cassiterite (SnO2), Hg incorporated on the Sn sublattice (Hg(Sn)), charge 0, spin 1, about D2h symmetry, nucleus: Sn with 6 O at 2.04 to 2.07 Å, 3.75 Å from the atom with the most spin, mean of 4 alike | DD-PBE0 on HSE06 geometries (remark: the isotropic part lacks core polarization) | isotropic ¹¹⁹Sn hyperfine coupling a 40.0 MHz | axial ¹¹⁹Sn hyperfine coupling b (A∥ = a + 2b) -2.28 MHz